DFT results

Cu1 Mo9 Ni1 Pt1 (space group P4mm), under biaxial strain of +1.6% in the (001) plane; PBEsol; unit-cell edge length a: 3.937 Å; c lattice constant: 11.31 Å; crystal density: 11.19 g/cm3; average nearest-neighbor distance: 2.707 Å; d_min(Cu–first shell): 2.706 Å; largest Cu–ligand distance in the first coordination shell: 2.784 Å
W2MoReS8 (space group Pmm2), +0.75% biaxial strain in the (010) plane; PBE+D3(BJ); unit-cell edge length a: 3.170 Å; unit cell dimension b: 12.03 Å; c lattice constant: 5.497 Å; crystal density: 7.180 g/cm3; average nearest-neighbor distance: 2.399 Å; d_min(S–first shell): 2.376 Å